Calculated properties

Task: estimate the r2SCAN+rVV10 result for InTi3S6 (space group C2/m, no. 12).
Answer: magnetic moment 0.00 μ_B/atom

Task: estimate the DFT (r2SCAN) result for BaLaRuGeO (space group P4/nmm) (remark: the magnetic order is undecided).
Answer: magnetic moment 0.09 μ_B/atom

Task: estimate the r2SCAN+U result for KCr2O4 (space group P21/m, no. 11) (remark: the magnetic order is undecided).
Answer: magnetic moment 0.71 μ_B/atom

Q: What does DFT (r2SCAN) give for Dy6H (space group P-31m, no. 162) (remark: 4f moments left out; the magnetic order is undecided)?
A: The magnetic moment is 0.45 μ_B/atom.

Q: What does DFT (r2SCAN) give for HfZr4N5 (space group I4/m)?
A: The magnetic moment is 0.00 μ_B/atom.

Q: What does DFT (r2SCAN) give for Li2Mo3Se4 (space group P1)?
A: The magnetic moment is 0.00 μ_B/atom.

Q: What does DFT (r2SCAN) give for NaLaZr2O6 (space group Pmc21, no. 26)?
A: The magnetic moment is 0.00 μ_B/atom.

Task: estimate the hybrid DFT (HSE06) result for NaLa23V7O44(PO4) (space group P1, no. 1) (remark: the magnetic order is undecided).
Answer: magnetic moment 0.17 μ_B/atom